Formula & Space group & System & Method & Remark & Result \\
\hline
ZrTi2N3 & P-3m1 & (10-10) surface, 8.0 Å film & DFT (r2SCAN) & - & density of states within about 0.2 eV of the Fermi energy 0.452 states/eV per atom \\
CuSn4 & - & (110)-oriented film, about 8 Å thick, with Al for the outermost Sn & DFT (PBEsol) & doubtful & density of states within about 0.2 eV of the Fermi energy 0.359 states/eV per atom \\
Mg2Pb2SSe3 & P1 & - & DFT (r2SCAN) & - & a 4.044 Å; unit-cell parameter b 7.053 Å; c-axis lattice parameter 14.70 Å \\
KTiPBr & R3m & (11-20) surface, 3.8 Å film & DFT (LDA) & - & magnetization M 0.25 Bohr magnetons per atom \\
GeS2 & P42/nmc & sheet, 1 layer & DFT (LDA) & - & valence band maximum below the vacuum level 5.36 eV \\
ScInAl2O6 & R3 & - & LAK & - & formation energy per atom -3.08 eV atom⁻¹ \\
ordered In0.75Ga0.25Se & P3m1 & neutral Ga-on-In antisite defect (GaIn) (site 3 of 3), 32-atom cell, from the pure elements & r²SCAN+rVV10 & - & formation enthalpy 0.02 eV \\
RuBr3 & P63/mcm & neutral missing Ru atom (VRu), under +1.2% of biaxial strain in the (0001) plane, 24-atom cell, Br-rich & PET-OMat-S (machine-learned potential) & doubtful: it includes the strain energy of another functional's geometry & formation enthalpy -0.42 eV \\
InGa2SbAs2 & P3m1 & (11-20) facet, 8.6 Å film & hybrid DFT (HSE06) & - & valence band maximum below the vacuum level 5.24 eV \\
TiTaSi4 & F222 & (110) surface, 8.3 Å film & DFT (r2SCAN) & - & ⟨d_NN⟩ 2.509 Å; z_max − z_min of the slab's atomic positions 7.239 Å; minimum nearest-neighbour distance 2.465 Å \\
GeBi3SbTe7 & P3m1 & neutral Bi-on-Te antisite defect (BiTe) (site 2 of 7), 36-atom cell, from the pure elements & SevenNet-l3i5 (machine-learned potential) & doubtful: it includes the strain energy of another functional's geometry & formation enthalpy 0.89 eV \\
ordered CdSe0.5S0.5 & P4/mmm & - & MACE-MPA-0 (machine-learned potential) & - & mean atomic volume 22.3 Å3/atom \\